| Compound | Space group | System | Method | Remark | Result |
|---|---|---|---|---|---|
| HfO2 | Pca21 | Ti on Hf's site next to interstitial O, in its lowest form at each charge | HSE06 | not checked against measurements | (2-/0) thermodynamic transition level above the valence band edge 2.44 eV; pressure dependence of the (0/-2) level above EV, d(ET − EV)/dP 5 meV/GPa; rate of change with pressure of EC − ET for the (0/-2) level 4 meV/GPa |
| amorphous SiO2 with 4.1 OH per nm² | - | reaction O-H* + RuCp2 → O-Ru(C5H5)* + CpH (RuCp2 = bis(cyclopentadienyl)ruthenium) at a full inhibitor layer of (dimethylamino)trimethylsilane (bound by SiMe3(NMe2) + H* → SiC3H9* + C2H7N; 2.8 per nm²), 1.45 nm² cell, gas at 10 Pa | transition-state theory on HSE06-D3(BJ)//r2SCAN+rVV10 | not checked against measurements; one patch of a glass that a learned potential made; the slab has a lower form; with estimated vibrations | log10 of the site-normalized net reaction rate in s⁻¹ at 150 °C, with competing channels neglected -44.7; log10 of the site-normalized net reaction rate in s⁻¹ at 250 °C, with competing channels neglected -36.3; log10 of the site-normalized net reaction rate in s⁻¹ at 350 °C, with competing channels neglected -30.6 |
| Si3≡Si• dangling bond near the HfSiO4/Si(001) interface | - | 0.6 Å into the Si from interface 1, the upper (001) face of Si against HfSiO4, total charge 0, reaction: Si• + HF → Si-F + H | r2SCAN+rVV10 | one path at one site in one model; the released atom ends up bonded, not free; not checked against measurements | ΔE_rxn 0.78 eV |
| amorphous indium zinc oxide with an atomic In:Zn ratio of 2:1 | - | In atom (neighbours O at 2.04, 2.06, 2.14, 2.15 and 2.41 Å; nearest metal In at 3.07 Å; 5.38 Å from the defect) at an O vacancy (charge +1; the missing O was bonded to 4 In; nearest metals In at 2.0 Å, In at 2.3 Å, In at 2.4 Å, In at 2.8 Å and Zn at 3.7 Å) | LAK on r2SCAN geometries | not checked against measurements; a learned potential made the glass; the structure isn't a minimum in HSE06; it may ionize in a larger cell; the isotropic part lacks core polarization; this form is never the stable one in HSE06 | isotropic hyperfine constant A_iso of ¹¹⁵In 69.6 MHz; principal value of A(¹¹⁵In) with the smallest magnitude 67.4 MHz; middle eigenvalue of the In-115 hyperfine matrix (ordered by magnitude) 67.6 MHz; largest-magnitude principal value of the ¹¹⁵In hyperfine tensor 73.8 MHz |
| amorphous multicomponent oxide with In, Ga and Zn cations in a mole ratio of 1:3:2 | - | O atom (neighbours Ga at 1.93 Å (which has 4 O), Zn at 1.99 Å (4 O), Zn at 2.01 Å (4 O), In at 2.32 Å (5 O)), quenched structure 1, no defects, broadening of 1 eV, energy axis shifted so the ZnO peak matches experiment | r2SCAN with half a core hole | such values missed their lab check; a learned potential made the glass | O K-edge absorption threshold (taken at a cross-section of 0.25 Mb) 532.26 eV; spectral centroid Ec of the oxygen K-edge absorption in the range 528 to 548 eV 538.65 eV; position of the 1st of 3 absorption peaks at the O K edge 535.3 eV; hν at the 2nd of 3 O K-edge absorption maxima 540.2 eV; energy of the 3rd of 3 absorption maxima at the oxygen K edge 545.5 eV |
| gas-phase dissociation AsCl2(OEt) → AsCl(OEt) + Cl | - | - | B2GP-PLYP-D3(BJ)//ωB97X-D3(BJ) | not checked against measurements | bond dissociation energy (BDE) at 0 K 3.36 eV |
| Rh2P | No. 225 | - | RPBE//rev-vdW-DF2 | not checked against measurements | E_form (from solid Rh and black phosphorus) -0.76 eV/atom |
| amorphous Ga2O3 | - | O atom (bonded to 3 Ga; 2.56 Å from the defect) at an O vacancy holding one H (charge +1; as H on metal; the missing O was bonded to 3 Ga; nearest metals Ga at 1.7 Å, Ga at 2.5 Å, Ga at 2.6 Å, Ga at 3.6 Å and Ga at 3.6 Å) | r2SCAN | not checked against measurements; a learned potential made the glass; includes a lasting rearrangement of the glass; without the cell's charged background, about 0.2 eV higher per unit of positive charge; with the core hole its sign may differ | ΔEB(O 1s, initial state) with respect to the pristine-film O average -0.11 eV; initial-state O 1s core-level shift (CLS) from the same atom's binding energy in the pristine structure 0.02 eV |
| a-Ta2O5 slab with 4.7 surface OH per nm² | - | reaction O-H* + HfI4 → O-HfI3* + HI, 10 Pa gas pressure, 1.27 nm² cell | transition-state theory on HSE06-D3(BJ)//r2SCAN+rVV10 | r2SCAN+rVV10 missed its lab check on sticking probabilities; includes a surface proton's move; one patch of a glass that a learned potential made; the slab has a lower form | Arrhenius activation energy referenced to the adsorbed state at 250 °C 0.75 eV; log10 of the rate constant from the adsorbed state in s⁻¹ at 250 °C 4.3 |
| beta-Si3N4 | P63/m | Hg on Si's site, in its lowest form at each charge | DD-r2SCAN | not checked against measurements | lowest principal value of the elastic dipole tensor for q = -2, EF = E_VBM (positive = expansive) 21.5 eV; intermediate principal value of the force dipole tensor (elastic dipole, positive for dilation of the crystal) in the -2 charge state, EF at the valence band top 32.7 eV; largest principal value of the elastic dipole tensor in charge state -2 with the Fermi level at the VBM (positive for lattice expansion) 32.8 eV |
| α-Al2O3 | - | nearest-neighbor Hf_Al–H_i pair, charge 0, atom: O with 3 Al at 1.85 to 1.94 Å and 1 Hf at 2.01 Å, 2.0 Å from the defect | PBEsol ΔSCF on r2SCAN geometries | such values missed their lab check | O 1s core-level binding energy shift from the defect-free crystal 0.03 eV |
| amorphous multicomponent oxide with In, Ga and Zn cations in a mole ratio of 2:1:1 | - | O atom (bonded to 2 In and 1 Zn; 3.82 Å from the defect) at interstitial H (charge -1; as H on metal; nearest metals In at 1.9 Å, In at 1.9 Å, In at 2.9 Å, Zn at 3.3 Å and Ga at 3.4 Å) | r2SCAN | such values missed their lab check; a learned potential made the glass; usually not the lowest form at this charge; the sign means little, as η is near 1 | NQCC C_Q for ¹⁷O -5.13 MHz; asymmetry parameter of the nuclear quadrupole interaction 0.90 |